DFT results

HfIr₅Al₄ (space group P4/mmm), Ru atom occupying an Ir lattice site (13-fold site), 1 in every 20 substituted by r2SCAN+D3(BJ)-ATM => density of states within about 0.4 eV of the Fermi level 0.195 states/eV per atom
Ti4C2SnPb (space group P2/m) by HSE06 hybrid DFT => density of states within about 0.4 eV of the Fermi level 0.468 states/eV per atom, shear modulus (Hill average) 65.09 GPa, Young's modulus (Hill average) 168.6 GPa, highest zone-centre vibration of the computed cell 632.9 cm⁻¹, energy of mixing from Ti2CSn and Ti2CPb in the R-3m structure 3.858 meV/atom, Poisson's ratio (Hill average) 0.295
ordered Zr₁.₅Ti₀.₅B (space group Cm) by rSCAN => density of states within about 0.4 eV of the Fermi level 0.762 states/eV per atom
Zr₂Pt₂SSe₇ (space group P3m1), P atom occupying a Se lattice site (site 3 of 7), 1 in every 21 substituted by mTASK => density of states within about 0.4 eV of the Fermi level 0.119 states/eV per atom
MgIrCuAl (space group F4̄3m) by DFT (PBEsol) (remark: doubtful) => density of states within about 0.4 eV of the Fermi level 0.374 states/eV per atom
CaTaPd6 (space group P4/mmm), neutral Ta vacancy, 32-atom cell by r2SCAN+SOC (remark: doubtful) => density of states within about 0.4 eV of the Fermi level 0.657 states/eV per atom
Sr₂Au₂Sb (space group C2/m), neutral Au interstitial, simulation box of 30 atoms by HSE06 hybrid DFT => density of states within about 0.4 eV of the Fermi level 0.315 states/eV per atom
Mg4As3 (space group I-43d), Ag substituting for Mg, 1 in 16 by DFT (PBEsol) => density of states within about 0.4 eV of the Fermi level 0.116 states/eV per atom
Ag₅Cu₄ (space group R3), Li atom occupying an Ag lattice site (site 1 of 3), 1 in every 20 substituted by r2SCAN+SOC => density of states within about 0.4 eV of the Fermi level 0.274 states/eV per atom
Ca₅AuZn₄ (space group P4/mmm), Sr atom occupying a Ca lattice site (site 2 of 3), 10% Sr doping by vdW-DF-C09 => density of states within about 0.4 eV of the Fermi level 0.678 states/eV per atom
Ni2AgCuIn8 (space group P422) by BEEF-vdW => density of states within about 0.4 eV of the Fermi level 0.444 states/eV per atom
CaLa2Ni4Ga2 (space group C2/m), Co substituting for Ni (4-fold site), 1 in 12 by SOGGA => density of states within about 0.4 eV of the Fermi level 0.713 states/eV per atom